According to derived from AMSET without the carriers' screening of phonons (r²SCAN's bands fitted to HSE06's, with spin-orbit coupling), and from the phonons' Boltzmann equation (r²SCAN+rVV10), ordered CdTe0.25Se0.75 (Pmm2) has a dimensionless figure of merit at 600 K, optimised over electron concentration, with the phonon thermal conductivity scaled from 300 K of 0.14.
According to derived from AMSET without the carriers' screening of phonons (r²SCAN's bands fitted to HSE06's, with spin-orbit coupling), and from the phonons' Boltzmann equation (r²SCAN+U), Ag3Cu5O4 (C2/m) (temperature: 300) has a dimensionless figure of merit at 600 K, optimised over electron concentration, with the phonon thermal conductivity scaled from 300 K of 0.49.
At the derived from AMSET without the carriers' screening of phonons (r²SCAN's bands fitted to HSE06's, with spin-orbit coupling), and from the phonons' Boltzmann equation (r²SCAN+rVV10) level, CsInSb4 (C2) (temperature: 300) shows a dimensionless figure of merit at 600 K, optimised over electron concentration, with the phonon thermal conductivity scaled from 300 K of 1.97.
According to derived from AMSET without the carriers' screening of phonons (r²SCAN's bands fitted to HSE06's, with spin-orbit coupling), and from the phonons' Boltzmann equation (r²SCAN+rVV10), AcAs (Fm-3m) (temperature: 300) has a dimensionless figure of merit at 600 K, optimised over electron concentration, with the phonon thermal conductivity scaled from 300 K of 0.18.
According to derived from AMSET without the carriers' screening of phonons (r²SCAN's bands fitted to HSE06's, with spin-orbit coupling), and from the phonons' Boltzmann equation (r²SCAN+rVV10), HgSe3 (C2) (temperature: 300) has a dimensionless figure of merit at 600 K, optimised over electron concentration, with the phonon thermal conductivity scaled from 300 K of 0.87.
At the derived from AMSET without the carriers' screening of phonons (r²SCAN's bands fitted to HSE06's, with spin-orbit coupling), and from the phonons' Boltzmann equation (r²SCAN) level, Na2AuP (C2/c) shows a dimensionless figure of merit at 600 K, optimised over electron concentration, with the phonon thermal conductivity scaled from 300 K of 0.24.
According to derived from AMSET without the carriers' screening of phonons (r²SCAN's bands fitted to HSE06's, with spin-orbit coupling), and from the phonons' Boltzmann equation (r²SCAN+rVV10), Au2SbAsTe2 (P21/c) (temperature: 300) has a dimensionless figure of merit at 600 K, optimised over electron concentration, with the phonon thermal conductivity scaled from 300 K of 2.67.
According to derived from AMSET without the carriers' screening of phonons (r²SCAN's bands fitted to HSE06's, with spin-orbit coupling), and from the phonons' Boltzmann equation (r²SCAN+rVV10), Bi4CuSnIr7Se11 (R3) (temperature: 600, bands: hse06, carriers: electrons, doping: 19) has a dimensionless figure of merit at 600 K, optimised over electron concentration, with the phonon thermal conductivity scaled from 300 K of 0.96.